formula & symmetry & case & functional & result \\
\hline
gadolinium titanate (Gd$_{2}$Ti$_{2}$O$_{7}$) & Cmc2$_{1}$ & (100) surface, Gd$_{2}$Ti$_{2}$O$_{7}$ termination above Gd$_{2}$Ti$_{2}$O$_{7}$ & DFT (r2SCAN) & outward shift δz of outer Ti atoms with respect to mid-slab -0.09 angstrom \\
Ca$_{6}$Cu$_{2}$Sn$_{7}$ intermetallic & C2/m & (100) surface, Ca termination above Sn & DFT (r2SCAN) & outward shift δz of outer Ca atoms with respect to mid-slab -0.37 angstrom \\
Heusler TmAu2In & Fm-3m & (110) surface, ending in TmAu2In over TmAu2In & DFT (r2SCAN) & outward shift δz of outer Au atoms with respect to mid-slab 0.02 angstrom; outward shift δz of outer Tm atoms with respect to mid-slab -0.07 angstrom; outward shift δz of outer In atoms with respect to mid-slab 0.14 angstrom \\
pekovite (SrSi$_{2}$B$_{2}$O$_{8}$) & - & (001) surface, 2 Si termination above 3 O & DFT (r2SCAN) & outward shift δz of outer Si atoms with respect to mid-slab -0.92 angstrom \\